First-principles data

Formula; Case; Functional; Remark; Wiberg bond index of the Ga–O bond to the leaving group; q_IAO(central Ga) [e]; Charge of the departing O atom in the intrinsic atomic orbital basis [e]; Wiberg bond order of the Ga–F bond being formed
first transition state in the aqueous cleavage of the Ga-O bond of [Ga(OH)3-OSi(OH)3]⁻ (a cluster model of a silicate of Ga) by HF2⁻; "3 further explicit waters, etchant at 1 mol/L, a path on which the metal first binds the new group; at this point: Ga-F forms and H transfer"; ωB97M-V/SMD//B3LYP-D4; continuum solvation is poor at so high a charge; 0.61; 1.33; -1.04; 0.08